DFT results

* trigonal NaInWF6 [P-31c, No. 163]: r2SCAN+U CBM effective mass 47.00 mₑ